First-principles data

[MACE-MPA-0 (machine-learned potential)] CsCl-type FeTi (110), 16.5-Å-thick slab: γ_surf = 2.39 J/m²
[DFT-LDA] YNb6Sn6 (P6/mmm), Al substituting for Sn (site 2 of 3), 4.17% Al: electronic density of states near the Fermi level (within about 0.4 eV) = 0.452 states/eV per atom
[vdW-DF-C09] B1 TaC (110), 11.0-Å-thick slab (remark: doubtful: it includes the strain energy of another functional's geometry): γ_surf = 3.93 J/m² [observed: TaC (phase not stated): mean surface energy = 1.29 J/m² (1373 K)]
[PET-MAD-S 1.6 (machine-learned potential)] YScInN3 (P3m1), neutral Sc-on-Y antisite, 24-atom cell, from the pure elements: defect formation enthalpy ΔHf = -0.28 eV
[DFT (PBEsol)] AlInCu₂O₄ (101̄0) (P3̄m1, trigonal), 10.6-Å-thick slab: VBM depth below vacuum = 4.95 eV
[DFT-LDA] Si₃CGe₂ (112̄0) (P3m1, trigonal), 3.6-Å-thick slab: ⟨dNN⟩ = 2.066 angstrom, film thickness (nucleus to nucleus) = 2.774 angstrom, shortest interatomic distance = 1.792 angstrom
[rev-vdW-DF2] 1T-CoTe₂: electronic density of states near the Fermi level (within about 0.2 eV) = 0.505 states/eV per atom, average vF = 5.680 10⁵ m/s
[PBEsol+D3(BJ)] Zn₃MgO₄ (112̄0) (P3m1, trigonal), 4.9-Å-thick slab: VBM depth below vacuum = 5.76 eV